Simulation summary

PBEsol gives cubic elemental iron (Fe) in Fm-3m (at 5 GPa) (remark: doubtful) a density of states within about 0.2 eV of the Fermi energy of 1.564 states/eV per atom, a mean Fermi velocity ⟨vF⟩ of 3.845 10⁵ m/s, a modulus of rigidity (Hill average) of 204.6 GPa, a Young's modulus (Voigt–Reuss–Hill average) of 512.0 GPa, an elastic stiffness coefficient c11 of 504.5 GPa and an elastic stiffness coefficient c12 of 262.6 GPa. As measured, Fe (Im-3m) at ambient pressure has a Young's modulus of 207 GPa (ingot iron). As measured, Fe (α, Im-3m) at ambient pressure has a shear modulus of 82 GPa (293 K).
SevenNet-0 (machine-learned potential) gives monoclinic Hf2CuPdAl2 in C2/m a bulk elastic modulus of 135 GPa.
PBEsol predicts that tetragonal HfSnSe in P4/nmm has a formation enthalpy of -0.8 eV/atom.
PBEsol gives monoclinic MgCd2ZnS3O in Pm a longitudinal sound velocity vl (polycrystalline) of 4.735 km/s, a polycrystalline shear wave velocity of 2.175 km/s and a θD from elastic constants of 268.3 K.
SCAN+rVV10 gives FrInO2 in I-42d (-2% uniaxial strain along [100]) a cell volume per atom of 21 Å³ per atom.
r2SCAN gives MoCoAl5 in P4/mmm a D_calc of 4.646 g/cm^3, a mean NN distance of 2.504 Å, a unit cell dimension a of 4.052 Å, a length of lattice vector c of 6.308 Å and a mean bond length between the Mo site and its 12 nearest neighbours of 2.787 Å.
PBEsol predicts that orthorhombic TaNbGe in Fmmm (+2% uniaxial strain along [001]) has a lowest q = 0 optical phonon frequency ν_opt (minus sign if imaginary) of 86.41 1/cm.
PBEsol predicts that Al4As3Sb in R3m has an elastic stiffness coefficient c13 of 35.16 GPa, an elastic stiffness coefficient c33 of 130.5 GPa, an elastic stiffness coefficient c44 of 31.51 GPa, a Poisson's ratio (Voigt–Reuss–Hill average) of 0.269, a calculated Vickers hardness (empirical relation) of 5.444 GPa and a longitudinal sound velocity vl (polycrystalline) of 5.427 km/s.